Compound, Space group, Method, Remark, Magnetic moment per atom [μ_B/atom]
B6Cs, "Pm-3m, cubic", DFT-r2SCAN, -, 0.00
Mg2Al, P63/mmc, DFT-r2SCAN, -, 0.00
MnPSe3, R-3, r²SCAN+rVV10, -, 0.00
Ag4Sb2O5, Pnna, DFT-r2SCAN, -, 0.00
Ga2GeO5, "Cmcm, orthorhombic", DFT-r2SCAN, -, 0.00
pyrite-type ruthenium diselenide, -, r²SCANh, -, 0.00
ThCr2Si2-type Co2Si2Sr, -, DFT-PBEsol, -, 0.00
Y4Ga2O9, P21/c, DFT-r2SCAN, -, 0.00
Ag2CuS4Sb, "I-4, tetragonal", DFT-r2SCAN, -, 0.00
Dy2Sn2O7 (dysprosium stannate), "Fd-3m, cubic", DFT-HSE06, 4f moments left out, 0.00
Na2CrF4, P21/c, r²SCAN+U, the magnetic order is undecided, 0.57
NbTi2Zn, "F-43m, cubic", DFT-r2SCAN, the magnetic order is undecided, 0.61
SbI (antimony monoiodide), "C2/m, monoclinic", optB86b-vdW, -, 0.00
AlHf2Si2, "Immm, orthorhombic", DFT-r2SCAN, -, 0.00
AlPRb, "P-3m1, trigonal", DFT-r2SCAN, -, 0.00
AgF2Li, "R-3m, rhombohedral", DFT-r2SCAN, -, 0.00